DFT results

compound; space group; theory; magnetic moment per atom [Bohr magnetons per atom]
Ni₁₂ZnGe₃; Im3̄m; r2SCAN; 0.16